{"formula": "a-GaZnO (Ga:Zn = 1:1)", "case": "O atom (bonded to 3 Ga; 3.23 Å from the defect) at an O vacancy (charge 0; the missing O was bonded to 2 Ga and 1 Zn; nearest metals Ga at 1.4 Å, Zn at 1.8 Å, Ga at 2.1 Å, Ga at 3.3 Å and Zn at 3.3 Å)", "xc": "DFT (r2SCAN)", "remark": "not checked against measurements; a learned potential made the glass; with the core hole its sign may differ", "initial-state O 1s binding energy relative to the average for oxygen in the defect-free film [eV]": 0.08, "initial-state chemical shift of the O 1s XPS binding energy from the same atom's defect-free value [eV]": -0.17}
{"formula": "amorphous InGaZnO4", "case": "O atom (bonded to 2 Ga and 1 Zn; 3.10 Å from the defect) at interstitial H (charge -1; as a hydroxyl; nearest metals Ga at 2.5 Å, Ga at 2.7 Å, In at 2.8 Å, Ga at 3.2 Å and Zn at 3.2 Å)", "xc": "DFT (r2SCAN)", "remark": "not checked against measurements; a learned potential made the glass; it may ionize in a larger cell; metals trap two of the electrons, and in HSE06 such forms are almost never as stable as charge +1; includes a lasting rearrangement of the glass; without the cell's charged background, about 0.2 eV higher per unit of positive charge; with the core hole its sign may differ", "initial-state O 1s binding energy relative to the average for oxygen in the defect-free film [eV]": 0.26, "initial-state chemical shift of the O 1s XPS binding energy from the same atom's defect-free value [eV]": -0.05}
{"formula": "amorphous In-Ga-Zn oxide (In:Ga:Zn = 2:1:1)", "case": "O atom (bonded to 1 In, 1 Ga and 2 Zn; 3.38 Å from the defect) at an O vacancy (charge 0; the missing O was bonded to 2 In and 1 Ga; nearest metals Ga at 1.6 Å, In at 1.9 Å, In at 2.6 Å, Zn at 2.7 Å and Zn at 2.9 Å)", "xc": "DFT (r2SCAN)", "remark": "not checked against measurements; a learned potential made the glass; with the core hole its sign may differ", "initial-state O 1s binding energy relative to the average for oxygen in the defect-free film [eV]": -0.11, "initial-state chemical shift of the O 1s XPS binding energy from the same atom's defect-free value [eV]": -0.07}
{"formula": "a-GaZnO (Ga:Zn = 1:5)", "case": "O atom (bonded to 1 Ga and 2 Zn; 2.93 Å from the defect) at an O vacancy holding one H (charge +1; as H on metal; the missing O was bonded to 1 Ga and 2 Zn; nearest metals Ga at 1.9 Å, Zn at 2.0 Å, Zn at 2.6 Å, Zn at 2.8 Å and Zn at 2.9 Å)", "xc": "DFT (r2SCAN)", "remark": "not checked against measurements; a learned potential made the glass; includes a lasting rearrangement of the glass; without the cell's charged background, about 0.2 eV higher per unit of positive charge; with the core hole its sign may differ", "initial-state O 1s binding energy relative to the average for oxygen in the defect-free film [eV]": -0.42, "initial-state chemical shift of the O 1s XPS binding energy from the same atom's defect-free value [eV]": 0.20}
{"formula": "amorphous oxide with a metal composition of In:Ga:Zn = 1:3:6", "case": "O atom (bonded to 1 In, 1 Ga and 2 Zn; 3.04 Å from the defect) at interstitial H (charge +1; as a hydroxyl; nearest metals Zn at 2.5 Å, Zn at 2.7 Å, In at 2.7 Å, Zn at 2.7 Å and Ga at 2.8 Å)", "xc": "DFT (r2SCAN)", "remark": "not checked against measurements; a learned potential made the glass; includes a lasting rearrangement of the glass; without the cell's charged background, about 0.2 eV higher per unit of positive charge; with the core hole its sign may differ", "initial-state O 1s binding energy relative to the average for oxygen in the defect-free film [eV]": 0.49, "initial-state chemical shift of the O 1s XPS binding energy from the same atom's defect-free value [eV]": 0.29}
{"formula": "amorphous oxide with a metal composition of In:Ga:Zn = 1:1:4", "case": "O atom (bonded to 4 Zn; 3.18 Å from the defect) at an O vacancy holding one H (charge +1; as H on metal; the missing O was bonded to 4 Zn; nearest metals Zn at 2.0 Å, Zn at 2.0 Å, Zn at 2.0 Å, Zn at 3.0 Å and Zn at 3.4 Å)", "xc": "DFT (r2SCAN)", "remark": "not checked against measurements; a learned potential made the glass; without the cell's charged background, about 0.2 eV higher per unit of positive charge; with the core hole its sign may differ", "initial-state O 1s binding energy relative to the average for oxygen in the defect-free film [eV]": 0.14, "initial-state chemical shift of the O 1s XPS binding energy from the same atom's defect-free value [eV]": 0.17}
{"formula": "amorphous oxide with a metal composition of In:Ga:Zn = 4:2:3", "case": "O atom (bonded to 2 In, 1 Ga and 1 Zn; 3.77 Å from the defect) at interstitial H (charge +1; as a hydroxyl; nearest metals Zn at 2.4 Å, Zn at 2.5 Å, Ga at 2.6 Å, In at 2.7 Å and In at 2.8 Å)", "xc": "DFT (r2SCAN)", "remark": "not checked against measurements; a learned potential made the glass; without the cell's charged background, about 0.2 eV higher per unit of positive charge; with the core hole its sign may differ", "initial-state O 1s binding energy relative to the average for oxygen in the defect-free film [eV]": 0.23, "initial-state chemical shift of the O 1s XPS binding energy from the same atom's defect-free value [eV]": 0.02}
{"formula": "amorphous In-Ga-Zn oxide (In:Ga:Zn = 5:1:6)", "case": "O atom (bonded to 1 In and 3 Zn; 3.35 Å from the defect) at an O vacancy (charge +2; the missing O was bonded to 2 In and 1 Ga; nearest metals In at 2.2 Å, Ga at 2.5 Å, Zn at 3.2 Å, Zn at 3.3 Å and In at 3.3 Å)", "xc": "DFT (r2SCAN)", "remark": "not checked against measurements; a learned potential made the glass; includes a lasting rearrangement of the glass; without the cell's charged background, about 0.2 eV higher per unit of positive charge; with the core hole its sign may differ", "initial-state O 1s binding energy relative to the average for oxygen in the defect-free film [eV]": 0.26, "initial-state chemical shift of the O 1s XPS binding energy from the same atom's defect-free value [eV]": 0.10}
{"formula": "amorphous oxide with a metal composition of In:Ga:Zn = 1:1:2", "case": "O atom (bonded to 1 Ga and 3 Zn; 3.93 Å from the defect) at an O vacancy (charge 0; the missing O was bonded to 2 In and 2 Zn; nearest metals Zn at 1.7 Å, In at 2.2 Å, In at 2.6 Å, Zn at 3.0 Å and Ga at 3.1 Å)", "xc": "DFT (r2SCAN)", "remark": "not checked against measurements; a learned potential made the glass; with the core hole its sign may differ", "initial-state O 1s binding energy relative to the average for oxygen in the defect-free film [eV]": -0.10, "initial-state chemical shift of the O 1s XPS binding energy from the same atom's defect-free value [eV]": 0.01}
{"formula": "amorphous oxide with a metal composition of In:Ga:Zn = 1:3:2", "case": "O atom (bonded to 2 In and 2 Ga; 3.59 Å from the defect) at an O vacancy holding two H (charge +2; as one H on metal and a hydroxyl; the missing O was bonded to 1 In, 1 Ga and 2 Zn; nearest metals Ga at 1.7 Å, Zn at 2.1 Å, Zn at 2.3 Å, In at 2.8 Å and Ga at 3.5 Å)", "xc": "DFT (r2SCAN)", "remark": "not checked against measurements; a learned potential made the glass; without the cell's charged background, about 0.2 eV higher per unit of positive charge; with the core hole its sign may differ", "initial-state O 1s binding energy relative to the average for oxygen in the defect-free film [eV]": 0.42, "initial-state chemical shift of the O 1s XPS binding energy from the same atom's defect-free value [eV]": -0.05}